Calculated properties

- [Cr(HSO₄)(H₂O)₅]²⁺(aq), octahedral, quartet, ligand bound by 1 sulfuryl O, protonated at sulfuryl O; ligand, in any protonation state: sulfate: ωB97M-V/SMD//B3LYP-D4 with no outer waters IAO net charge q(Cr) 1.60 e, intrinsic atomic orbital charge on the hydrogen sulfate ligand -0.68 e, mean IAO charge of the aqua ligands 0.22 e, highest IAO charge on any H atom 0.459 e, integrated spin density on Cr 2.93